Calculated properties

formula & symmetry & case & method & remark & substitution energy [eV] \\
\hline
ordered Hf0.5Ti0.5Si & P21/m & arsenic on the silicon site (next to 4 Hf, 2 Si and 3 Ti), 1 out of 16 & PET-OMAD-S (machine-learned potential) & - & 0.40 \\
InGa2SbBi2 & P3m1 & silicon on the gallium site (next to 4 Bi), 1 out of 8 & r2SCAN meta-GGA & - & 1.20 \\
NbGa2SbO8 & Cm & silicon on the gallium site (site 2 of 2), 1 out of 8 & r2SCAN meta-GGA & - & -0.55 \\
Pt2Si3 & P63/mmc & palladium on the platinum site, 1 out of 12 & DFT (PBE) & - & 0.56 \\
MgCuAl2 & Cmcm & Li substituting for Mg, 1 in 12 & PET-OMat-S (machine-learned potential) & - & -0.14 \\
RhLi4H4 & I4/m & iridium on the rhodium site, 1 out of 4 & DFT (PBEsol) & - & 0.10 \\
Y3Pd4 & R-3 & Au substituting for Pd (site 2 of 3), 1 in 16 & MACE-MPA-0 (machine-learned potential) & - & 0.15 \\
ordered MoSSe0.5Te0.5 & P3m1 & aluminum on the molybdenum site (site 4 of 4), 1 out of 12 & rVV10 & doubtful & 2.04 \\
Al3AgLa & I4mm & silicon on the aluminum site (5-fold site), 1 out of 27 & r²SCAN+D3(BJ) & doubtful & -0.21 \\
HgSb2O6 & P-31m & P substituting for Sb, 1 in 6 & PBE+D4 & doubtful: it includes the strain energy of another functional's geometry & -2.23 \\
CdHg2Te3 & P3m1 & As substituting for Te (next to 1 Cd and 3 Hg), 1 in 12 & DFT (PBE) & doubtful: it includes the strain energy of another functional's geometry & 1.28 \\
PtHfSe3Te & P3m1 & zirconium on the hafnium site, 1 out of 4 & DFT (PBE) & doubtful: it includes the strain energy of another functional's geometry & 0.01 \\
tantalum disilicide & P3112 & zirconium on the tantalum site, 1 out of 9 & DFT (PBE) & doubtful: it includes the strain energy of another functional's geometry & -0.28 \\
cuprostibite (dicopper antimonide) & - & germanium on the antimony site, 1 out of 8 & DFT (PBEsol) & - & 0.18 \\
Ge5Si7 & R3 & phosphorus on the germanium site (site 5 of 5), 1 out of 10 & PET-OMat-S (machine-learned potential) & - & 0.14 \\
PbSi5C6 & Cm & phosphorus on the silicon site (site 3 of 5), 1 out of 10 & RPBE & doubtful: it includes the strain energy of another functional's geometry & 2.06 \\